Q: What does DD-RSH-CAM give for Mo incorporated on the Sc sublattice in ScAl<sub>7</sub>N<sub>8</sub> (Cm, no. 8) (ordered alloy)?
A: The closest molybdenum–nitrogen distance, charge state +3 is 1.84 Å, the Mo off-site displacement, q = +3 is 0.03 Å, the closest molybdenum–nitrogen distance, charge state +2 is 1.88 Å, the Mo off-site displacement, q = +2 is 0.04 Å, the closest molybdenum–nitrogen distance, charge state +1 is 1.95 Å and the Mo off-site displacement, q = +1 is 0.08 Å.